Calculated properties

* tetragonal lutetium orthotantalate (space group I4_1/a, tetragonal): r2SCAN calculated density 9.81 g/cm^3, energy relative to competing phases 14 meV per atom, cohesive energy Ec 7.45 eV/atom; vs observed: LuTaO4 (phase not stated): density 9.75 g/cm³
* orthorhombic MnCrTe2I (space group Pnma, orthorhombic): r2SCAN+rVV10 calculated density 5.93 g/cm^3, energy relative to competing phases 32 meV per atom, cohesive energy Ec 3.29 eV/atom